DFT results

Lu3Ni7B2 in P63/mmc, #194, r2SCAN-optimized geometry by PBEsol + Boltzmann transport with a constant relaxation time (remark: the same calculation in r2SCAN missed its lab check on Hall coefficients for a constant mean free path) -> ordinary weak-field Hall coefficient at 295 K (negative if electron-like) (field along a) -3.10 ×10⁻¹⁰ m³/C, ordinary weak-field Hall coefficient at 295 K (negative if electron-like) (field along c) -2.64 ×10⁻¹⁰ m³/C, ordinary weak-field Hall coefficient at 295 K (negative if electron-like) (averaged over directions) -2.94 ×10⁻¹⁰ m³/C
LuIr3B2 in P6/mmm, r2SCAN structure by r²SCAN + Boltzmann transport with a constant mean free path (remark: this method missed its lab check; the mean Hall coefficient's sign depends on the scattering that is assumed; the bands' parts of the mean Hall coefficient nearly cancel, so unequal scattering could change even its sign; so anisotropic that a polycrystal's value can lie far from the mean) -> ordinary weak-field Hall coefficient at 295 K (negative if electron-like) (field along a) 1.37 ×10⁻¹⁰ m³/C, ordinary weak-field Hall coefficient at 295 K (negative if electron-like) (field along c) -4.93 ×10⁻¹⁰ m³/C, ordinary weak-field Hall coefficient at 295 K (negative if electron-like) (averaged over directions) -0.730 ×10⁻¹⁰ m³/C
Zr5Ni4Al in P4/m, #83, r2SCAN-optimized geometry by LAK + Boltzmann transport with a constant mean free path (remark: the same calculation in r2SCAN missed its lab check) -> ordinary weak-field Hall coefficient at 295 K (negative if electron-like) (field along a) 5.99 ×10⁻¹⁰ m³/C, ordinary weak-field Hall coefficient at 295 K (negative if electron-like) (field along c) 1.01 ×10⁻¹⁰ m³/C, ordinary weak-field Hall coefficient at 295 K (negative if electron-like) (averaged over directions) 4.33 ×10⁻¹⁰ m³/C
Li2PtH2 in Immm, r2SCAN structure, axes a < b < c by PBEsol + Boltzmann transport with a constant relaxation time (remark: the same calculation in r2SCAN missed its lab check on Hall coefficients for a constant mean free path; the mean Hall coefficient's sign depends on the scattering that is assumed; so anisotropic that a polycrystal's value can lie far from the mean; numerically unsure, as it hardly conducts in one direction) -> ordinary weak-field Hall coefficient at 295 K (negative if electron-like) (field along a) -1.45 ×10⁻¹⁰ m³/C, ordinary weak-field Hall coefficient at 295 K (negative if electron-like) (field along b) 6.98 ×10⁻¹⁰ m³/C, ordinary weak-field Hall coefficient at 295 K (negative if electron-like) (field along c) -0.590 ×10⁻¹⁰ m³/C, ordinary weak-field Hall coefficient at 295 K (negative if electron-like) (averaged over directions) 1.65 ×10⁻¹⁰ m³/C
LaAlGe in I41md, r2SCAN structure by r²SCAN+SOC + Boltzmann transport with a constant relaxation time (remark: the same calculation in r2SCAN missed its lab check on Hall coefficients for a constant mean free path) -> ordinary weak-field Hall coefficient at 295 K (negative if electron-like) (field along a) 9.08 ×10⁻¹⁰ m³/C, ordinary weak-field Hall coefficient at 295 K (negative if electron-like) (field along c) 76.4 ×10⁻¹⁰ m³/C, ordinary weak-field Hall coefficient at 295 K (negative if electron-like) (averaged over directions) 31.5 ×10⁻¹⁰ m³/C
AlB2-type BaGa2, r2SCAN-optimized geometry by PBEsol + Boltzmann transport with a constant mean free path (remark: the same calculation in r2SCAN missed its lab check; the mean Hall coefficient's sign depends on the scattering that is assumed; so anisotropic that a polycrystal's value can lie far from the mean) -> ordinary weak-field Hall coefficient at 295 K (negative if electron-like) (field along a) -13.6 ×10⁻¹⁰ m³/C, ordinary weak-field Hall coefficient at 295 K (negative if electron-like) (field along c) 8.93 ×10⁻¹⁰ m³/C, ordinary weak-field Hall coefficient at 295 K (negative if electron-like) (averaged over directions) -6.10 ×10⁻¹⁰ m³/C
PtTe2 in P-3m1, #164, r2SCAN-optimized geometry by LAK + Boltzmann transport with a constant mean free path (remark: the same calculation in r2SCAN missed its lab check; without dispersion, so weakly bound layers or chains may lie too far apart) -> ordinary weak-field Hall coefficient at 295 K (negative if electron-like) (field along a) -13.0 ×10⁻¹⁰ m³/C, ordinary weak-field Hall coefficient at 295 K (negative if electron-like) (field along c) -7.94 ×10⁻¹⁰ m³/C, ordinary weak-field Hall coefficient at 295 K (negative if electron-like) (averaged over directions) -11.3 ×10⁻¹⁰ m³/C
Pd5TlP in P4/mmm, #123, r2SCAN-optimized geometry by r²SCAN + Boltzmann transport with a constant relaxation time (remark: this method missed its lab check on Hall coefficients for a constant mean free path; the mean Hall coefficient's sign depends on the scattering that is assumed) -> ordinary weak-field Hall coefficient at 295 K (negative if electron-like) (field along a) 1.54 ×10⁻¹⁰ m³/C, ordinary weak-field Hall coefficient at 295 K (negative if electron-like) (field along c) 4.04 ×10⁻¹⁰ m³/C, ordinary weak-field Hall coefficient at 295 K (negative if electron-like) (averaged over directions) 2.38 ×10⁻¹⁰ m³/C
YCo2B2 in I4/mmm, r2SCAN structure by r²SCAN+SOC + Boltzmann transport with a constant relaxation time (remark: the same calculation in r2SCAN missed its lab check on Hall coefficients for a constant mean free path) -> ordinary weak-field Hall coefficient at 295 K (negative if electron-like) (field along a) 2.03 ×10⁻¹⁰ m³/C, ordinary weak-field Hall coefficient at 295 K (negative if electron-like) (field along c) 2.42 ×10⁻¹⁰ m³/C, ordinary weak-field Hall coefficient at 295 K (negative if electron-like) (averaged over directions) 2.16 ×10⁻¹⁰ m³/C
FeB-type YNi, r2SCAN-relaxed structure, b < c < a by HSE06 + Boltzmann transport with a constant relaxation time (remark: the same calculation in r2SCAN missed its lab check on Hall coefficients for a constant mean free path; a component's sign depends on the scattering that is assumed; so anisotropic that a polycrystal's value can lie far from the mean) -> ordinary weak-field Hall coefficient at 295 K (negative if electron-like) (field along a) 1.57 ×10⁻¹⁰ m³/C, ordinary weak-field Hall coefficient at 295 K (negative if electron-like) (field along b) -1.27 ×10⁻¹⁰ m³/C, ordinary weak-field Hall coefficient at 295 K (negative if electron-like) (field along c) 2.52 ×10⁻¹⁰ m³/C, ordinary weak-field Hall coefficient at 295 K (negative if electron-like) (averaged over directions) 0.940 ×10⁻¹⁰ m³/C
Heusler LuAu2In by r²SCAN + Boltzmann transport with electron-phonon scattering (remark: this method missed its lab check on Hall coefficients for a constant mean free path; may not be converged; the phonons aren't converged) -> ordinary weak-field Hall coefficient at 295 K (negative if electron-like) 0.133 ×10⁻¹⁰ m³/C, phonon-limited Hall mobility at 295 K 0.77 cm²/(V s)
HfAu in P4/nmm, #129, r2SCAN-optimized geometry by r²SCAN + Boltzmann transport with a constant mean free path (remark: this method missed its lab check; a component's sign depends on the scattering that is assumed) -> ordinary weak-field Hall coefficient at 295 K (negative if electron-like) (field along a) 0.496 ×10⁻¹⁰ m³/C, ordinary weak-field Hall coefficient at 295 K (negative if electron-like) (field along c) 0.972 ×10⁻¹⁰ m³/C, ordinary weak-field Hall coefficient at 295 K (negative if electron-like) (averaged over directions) 0.655 ×10⁻¹⁰ m³/C
Y3Os in Pnma, #62, at the r2SCAN equilibrium geometry, lattice constants ordered c < a < b by LAK + Boltzmann transport with a constant mean free path (remark: the same calculation in r2SCAN missed its lab check) -> ordinary weak-field Hall coefficient at 295 K (negative if electron-like) (field along a) -1.16 ×10⁻¹⁰ m³/C, ordinary weak-field Hall coefficient at 295 K (negative if electron-like) (field along b) -13.0 ×10⁻¹⁰ m³/C, ordinary weak-field Hall coefficient at 295 K (negative if electron-like) (field along c) -0.533 ×10⁻¹⁰ m³/C, ordinary weak-field Hall coefficient at 295 K (negative if electron-like) (averaged over directions) -4.91 ×10⁻¹⁰ m³/C
TaMo2B2 in P4/mbm, #127, r2SCAN-optimized geometry by PBEsol + Boltzmann transport with a constant relaxation time (remark: the same calculation in r2SCAN missed its lab check on Hall coefficients for a constant mean free path) -> ordinary weak-field Hall coefficient at 295 K (negative if electron-like) (field along a) -2.57 ×10⁻¹⁰ m³/C, ordinary weak-field Hall coefficient at 295 K (negative if electron-like) (field along c) -3.60 ×10⁻¹⁰ m³/C, ordinary weak-field Hall coefficient at 295 K (negative if electron-like) (averaged over directions) -2.91 ×10⁻¹⁰ m³/C
Co2Si-type Pd2Sn, r2SCAN-optimized geometry with lattice parameters b < a < c by PBEsol + Boltzmann transport with a constant relaxation time (remark: the same calculation in r2SCAN missed its lab check on Hall coefficients for a constant mean free path; a component's sign depends on the scattering that is assumed) -> ordinary weak-field Hall coefficient at 295 K (negative if electron-like) (field along a) 0.934 ×10⁻¹⁰ m³/C, ordinary weak-field Hall coefficient at 295 K (negative if electron-like) (field along b) -3.06 ×10⁻¹⁰ m³/C, ordinary weak-field Hall coefficient at 295 K (negative if electron-like) (field along c) 2.10 ×10⁻¹⁰ m³/C, ordinary weak-field Hall coefficient at 295 K (negative if electron-like) (averaged over directions) -0.008 ×10⁻¹⁰ m³/C
SrOs2P2 in I4/mmm, r2SCAN structure by r²SCAN + Boltzmann transport with a constant relaxation time (remark: this method missed its lab check on Hall coefficients for a constant mean free path) -> ordinary weak-field Hall coefficient at 295 K (negative if electron-like) (field along a) 3.58 ×10⁻¹⁰ m³/C, ordinary weak-field Hall coefficient at 295 K (negative if electron-like) (field along c) -6.84 ×10⁻¹⁰ m³/C, ordinary weak-field Hall coefficient at 295 K (negative if electron-like) (averaged over directions) 0.110 ×10⁻¹⁰ m³/C